{"formula": "O vacancy with 2 added H atoms near the amorphous Al2O3/amorphous InGaZn4O7 interface", "case": "0.2 Å into the amorphous InGaZn4O7 from interface 2", "xc": "TASK", "remark": "one site in one model; one charge is only metastable; includes a wider rearrangement of the stack; the same calculation in HSE06 missed its lab check", "(+2/+1) charge transition level above the VBM of amorphous InGaZn4O7 [eV]": 3.78, "(+2/0) charge transition level above the VBM of amorphous InGaZn4O7 [eV]": 2.62}
{"formula": "amorphous InGaZnO4 of low density (5.24 g/cm³)", "case": "O atom (bonded to 1 In, 1 Ga and 1 Zn; to 1 In, 1 Ga and 2 Zn without the defect; 3.37 Å from the defect) at interstitial H (charge -1; as a hydroxyl; nearest metals Ga at 2.5 Å, In at 2.6 Å, In at 2.9 Å, Ga at 2.9 Å and In at 3.0 Å)", "xc": "r2SCAN", "remark": "such values missed their lab check; a learned potential made the glass; metals trap two of the electrons, and in HSE06 such forms are almost never as stable as charge +1; includes a lasting rearrangement of the glass", "NQCC C_Q for ¹⁷O [MHz]": 3.98, "electric field gradient asymmetry parameter": 0.17}
{"formula": "gas-phase dissociative electron attachment e⁻ + GePhCl3 → GePhCl2 + Cl⁻", "xc": "ωB97M-V//ωB97X-D3(BJ)", "remark": "not checked against measurements", "thermodynamic energy threshold E_thr at 0 K [eV]": 0.39}
{"formula": "gas-phase reaction Si(OEt)4 → SiH(OEt)3 + MeCHO", "xc": "transition-state theory on ωB97M-V//PBE0-D3(BJ)", "remark": "not checked against measurements", "log10 of the high-pressure-limit unimolecular rate constant k∞ in s⁻¹ at 200 °C": -20.4, "log10 of the high-pressure-limit unimolecular rate constant k∞ in s⁻¹ at 300 °C": -14.5, "log10 of the high-pressure-limit unimolecular rate constant k∞ in s⁻¹ at 400 °C": -10.3}